Crystal  Symmetry  Functional  Result  experimental value
cubic CaF2 (calcium fluoride)  Fm-3m, no. 225  HSEsol  calculated direct band gap 9.328 eV  smallest direct gap 11.7 eV (fluorite, single crystal, Γ15-Γ1 interband transition, above exciton peak, reflection spectra)
monoclinic ordered Ta0.5Nb0.5N  Cm, no. 8  r2SCAN+rVV10  volume per atom 10.9 Å³/atom  -